First-principles data

Compound & Case & Method & Remark & Result \\
\hline
m-WO3(001)-supported Mo_4 cluster (bare support) & lowest form found, unreacted with the surface & DFT (PBEsol) & the same calculation in r2SCAN+rVV10 missed its lab check; an atom lies within the surface; rests on an intact structure that is metastable against reacting with the surface & energy gain per atom on clustering of isolated adatoms (positive if clustering is favourable) -0.38 eV \\
5-atom W cluster on bare C54-TiSi2(001) & lowest form found, unreacted with the surface & RPBE & the same calculation in r2SCAN+rVV10 missed its lab check; rests on an intact structure that is metastable against reacting with the surface; the thin slab distorts; the surface is metastable, as it has a lower form & energy gain per atom on clustering of isolated adatoms (positive if clustering is favourable) 1.33 eV; single-atom removal energy, referenced to an isolated adatom on the surface 1.57 eV; energy per atom relative to the bulk metal 1.57 eV; average binding energy per atom of the supported cluster, free-atom reference (positive = bound) 6.09 eV; E_3 + E_2 − EN (adsorbed clusters, N the total number of atoms) 2.38 eV \\
adsorbed tantalum cluster of 2 atoms on single-layer MoSe2 & lowest form found, unreacted with the surface & r2SCAN+rVV10 & this method missed its lab check; rests on an intact structure that is metastable against reacting with the surface; the flat form isn't level & energy gain per atom on clustering of isolated adatoms (positive if clustering is favourable) 0.99 eV; single-atom removal energy, referenced to an isolated adatom on the surface 1.99 eV; energy per atom relative to the bulk metal 4.81 eV; average binding energy per atom of the supported cluster, free-atom reference (positive = bound) 3.50 eV \\
Au 4-atom cluster supported on TiN(111) with a complete F layer occupying the next layer of N sites & lowest form found, unreacted with the surface & DFT (PBEsol) & the same calculation in r2SCAN+rVV10 missed its lab check; the intact adatom is only metastable; a larger cell may hold a lower, longer shape; rests on an intact structure that is metastable against reacting with the surface; an idealized termination & energy gain per atom on clustering of isolated adatoms (positive if clustering is favourable) 1.50 eV; single-atom removal energy, referenced to an isolated adatom on the surface 2.39 eV \\
indium cluster (n = 3) on a bare RuAl(110) substrate & lowest form found, unreacted with the surface & DFT (PBEsol) & the same calculation in r2SCAN+rVV10 missed its lab check & energy gain per atom on clustering of isolated adatoms (positive if clustering is favourable) 0.01 eV; single-atom removal energy, referenced to an isolated adatom on the surface 0.01 eV; average binding energy per atom of the supported cluster, free-atom reference (positive = bound) 3.57 eV \\
a 4-atom Bi cluster on monolayer WS2 & lowest form found, unreacted with the surface & DFT (PBEsol) & the same calculation in r2SCAN+rVV10 missed its lab check & energy gain per atom on clustering of isolated adatoms (positive if clustering is favourable) 2.25 eV; single-atom removal energy, referenced to an isolated adatom on the surface 3.73 eV; average binding energy per atom of the supported cluster, free-atom reference (positive = bound) 2.48 eV; E_2 + E_2 − EN (adsorbed clusters, N the total number of atoms) 3.41 eV \\
cluster of 4 cobalt atoms on the (101) face of α-cristobalite SiO2 bearing 4.9 NH2 groups per square nanometer & lowest form found, unreacted with the surface & DFT (PBEsol) & the same calculation in r2SCAN+rVV10 missed its lab check; may include a change of the surface itself; rests on an intact structure that is metastable against reacting with the surface; the surface is metastable, as it has a lower form; the flat form isn't level & energy gain per atom on clustering of isolated adatoms (positive if clustering is favourable) 0.85 eV; single-atom removal energy, referenced to an isolated adatom on the surface 1.76 eV; energy per atom relative to the bulk metal 2.66 eV; average binding energy per atom of the supported cluster, free-atom reference (positive = bound) 3.16 eV; E_2 + E_2 − EN (adsorbed clusters, N the total number of atoms) 2.51 eV \\
4-atom niobium cluster supported on bare β-Si3N4(0001) & lowest form found, unreacted with the surface & DFT (PBEsol) & the same calculation in r2SCAN+rVV10 missed its lab check; an atom lies within the surface; rests on an intact structure that is metastable against reacting with the surface; the surface is metastable, as it has a lower form & energy gain per atom on clustering of isolated adatoms (positive if clustering is favourable) -0.14 eV; single-atom removal energy, referenced to an isolated adatom on the surface 0.65 eV \\
a 2-atom W cluster on bare Si(100), with buckled dimers (p(2×2)) & lowest form found, unreacted with the surface & rev-vdW-DF2 & the same calculation in r2SCAN+rVV10 missed its lab check; may include a change of the surface itself; the intact adatom is only metastable; rests on an intact structure that is metastable against reacting with the surface & energy gain per atom on clustering of isolated adatoms (positive if clustering is favourable) 0.45 eV; single-atom removal energy, referenced to an isolated adatom on the surface 0.91 eV \\
a 5-atom Sn cluster on bare Ge(100), with buckled dimers (p(2×2)) & lowest form found, unreacted with the surface & r2SCAN+rVV10 & this method missed its lab check; the flat form isn't level & energy gain per atom on clustering of isolated adatoms (positive if clustering is favourable) 0.36 eV; single-atom removal energy, referenced to an isolated adatom on the surface 0.31 eV; average binding energy per atom of the supported cluster, free-atom reference (positive = bound) 3.56 eV; E_3 + E_2 − EN (adsorbed clusters, N the total number of atoms) 0.01 eV \\
a 5-atom Co cluster on bare rutile TiO2(110) & lowest form found, unreacted with the surface & DFT (PBEsol) & the same calculation in r2SCAN+rVV10 missed its lab check; an atom lies within the surface; includes the cost of raising sunken adatoms to the surface; depends on the slab's thickness & energy gain per atom on clustering of isolated adatoms (positive if clustering is favourable) 0.01 eV; single-atom removal energy, referenced to an isolated adatom on the surface 0.81 eV \\
tungsten cluster (n = 3) on a bare GaN(10-10) substrate & lowest form found, unreacted with the surface & DFT (PBEsol) & the same calculation in r2SCAN+rVV10 missed its lab check; the intact adatom is only metastable & energy gain per atom on clustering of isolated adatoms (positive if clustering is favourable) 1.06 eV \\